First-principles data

isolated Ir adatom on siloxane-terminated α-quartz SiO2(0001) by HSE06+D3(BJ)//r²SCAN+rVV10 (remark: the same calculation in r2SCAN+rVV10 missed its lab check on metal adatoms) -> adatom adsorption energy E_ads (gas-phase atom as zero, negative if bound) -0.760 eV
single hafnium atom on the (111) face of iridium by DFT (PBEsol) (remark: the same calculation in r2SCAN+rVV10 missed its lab check on metal adatoms) -> adatom adsorption energy E_ads (gas-phase atom as zero, negative if bound) -8.357 eV
single tin atom on the (100) face of molybdenum by RPBE (remark: the same calculation in r2SCAN+rVV10 missed its lab check on metal adatoms) -> adatom adsorption energy E_ads (gas-phase atom as zero, negative if bound) -4.476 eV
single bismuth atom on the (110) face of niobium by DFT (PBEsol) (remark: the same calculation in r2SCAN+rVV10 missed its lab check on metal adatoms) -> adatom adsorption energy E_ads (gas-phase atom as zero, negative if bound) -4.303 eV
isolated In adatom on single-layer hexagonal BN by r²SCAN+rVV10 (remark: this method missed its lab check on metal adatoms) -> adatom adsorption energy E_ads (gas-phase atom as zero, negative if bound) -0.320 eV
single rhenium atom on the (111) face of aluminum by RPBE (remark: the same calculation in r2SCAN+rVV10 missed its lab check on metal adatoms; the adatom is metastable, as it's lower once it enters or rearranges the surface; functionals disagree on its spin) -> adatom adsorption energy E_ads (gas-phase atom as zero, negative if bound) -3.848 eV
single Ru adatom on Mg-substituted Ta(110) (Mg in 1/4 of the top layer) by DFT (PBEsol) (remark: the same calculation in r2SCAN+rVV10 missed its lab check on metal adatoms; the adatom is metastable, as it's lower once it enters or rearranges the surface; the added element's arrangement is assumed) -> adatom adsorption energy E_ads (gas-phase atom as zero, negative if bound) -7.817 eV
a single Hf adatom on Zn(0001) by RPBE (remark: the same calculation in r2SCAN+rVV10 missed its lab check on metal adatoms) -> adatom adsorption energy E_ads (gas-phase atom as zero, negative if bound) -3.288 eV
single Pd adatom on clean AlN(10-10) by DFT (PBEsol) (remark: the same calculation in r2SCAN+rVV10 missed its lab check on metal adatoms) -> adatom adsorption energy E_ads (gas-phase atom as zero, negative if bound) -3.061 eV
isolated bismuth adatom on Ru(0001) at full hydrogen coverage of the fcc hollows by RPBE (remark: the same calculation in r2SCAN+rVV10 missed its lab check on metal adatoms) -> adatom adsorption energy E_ads (gas-phase atom as zero, negative if bound) -2.273 eV
single osmium atom on the (100) face of copper by r²SCAN+rVV10 (remark: this method missed its lab check on metal adatoms) -> adatom adsorption energy E_ads (gas-phase atom as zero, negative if bound) -4.541 eV
single hydrogen atom on the (100) face of silver by RPBE (remark: not checked against measurements) -> adatom adsorption energy E_ads (gas-phase atom as zero, negative if bound) -1.847 eV
adsorbed Cu monomer on a pseudomorphic Co double layer on Rh(111) by DFT (PBEsol) (remark: the same calculation in r2SCAN+rVV10 missed its lab check on metal adatoms; the adatom is metastable, as it's lower once it enters or rearranges the surface; the added element's arrangement is assumed) -> adatom adsorption energy E_ads (gas-phase atom as zero, negative if bound) -3.373 eV
a single F adatom on monolayer 1T-PtS2 by DFT (PBEsol) (remark: not checked against measurements) -> adatom adsorption energy E_ads (gas-phase atom as zero, negative if bound) -2.290 eV
single yttrium atom on the (100) face of nickel by RPBE (remark: the same calculation in r2SCAN+rVV10 missed its lab check on metal adatoms) -> adatom adsorption energy E_ads (gas-phase atom as zero, negative if bound) -5.118 eV
one zirconium atom adsorbed on a 1T-phase ZrS2 monolayer by r²SCAN+rVV10 (remark: this method missed its lab check on metal adatoms; may depend on the cell and k-mesh) -> adatom adsorption energy E_ads (gas-phase atom as zero, negative if bound) -5.446 eV
single Cl adatom on clean InAs(110) by rev-vdW-DF2 (remark: not checked against measurements) -> adatom adsorption energy E_ads (gas-phase atom as zero, negative if bound) -2.572 eV
isolated Fe adatom on NH-terminated TiN(111) (1 ML NH on the sites of the next N layer) by rev-vdW-DF2 (remark: the same calculation in r2SCAN+rVV10 missed its lab check on metal adatoms; an idealized termination) -> adatom adsorption energy E_ads (gas-phase atom as zero, negative if bound) -3.270 eV
isolated W adatom on Pt(111) covered with 0.25 ML of S by DFT (PBEsol) (remark: the same calculation in r2SCAN+rVV10 missed its lab check on metal adatoms; the added element's arrangement is assumed) -> adatom adsorption energy E_ads (gas-phase atom as zero, negative if bound) -7.142 eV
one chromium atom adsorbed on a 1T-phase SnS2 monolayer by rev-vdW-DF2 (remark: the same calculation in r2SCAN+rVV10 missed its lab check on metal adatoms; a closer site of lower spin may have been missed; the program warned about an electronic state) -> adatom adsorption energy E_ads (gas-phase atom as zero, negative if bound) -3.647 eV
single Al adatom on Si(100)-(2×1), with one OH and one H on each dimer, and every OH on the same side of the row by HSE06+D3(BJ)//r²SCAN+rVV10 (remark: the same calculation in r2SCAN+rVV10 missed its lab check on metal adatoms; the adatom is only metastable, as it can react with the surface; may depend on the cell and k-mesh) -> adatom adsorption energy E_ads (gas-phase atom as zero, negative if bound) -1.819 eV
single gold atom on the (0001) face of hafnium by r²SCAN+rVV10 (remark: this method missed its lab check on metal adatoms; the program warned about an electronic state; the slab's magnetism may be an artefact) -> adatom adsorption energy E_ads (gas-phase atom as zero, negative if bound) -4.885 eV
single Ti adatom on monolayer WS2 by HSE06+D3(BJ)//r²SCAN+rVV10 (remark: the same calculation in r2SCAN+rVV10 missed its lab check on metal adatoms; the adatom is metastable, as it's lower once it enters or rearranges the surface) -> adatom adsorption energy E_ads (gas-phase atom as zero, negative if bound) -1.838 eV
single carbon atom on the (100) face of gold by r²SCAN+rVV10 (remark: not checked against measurements) -> adatom adsorption energy E_ads (gas-phase atom as zero, negative if bound) -4.521 eV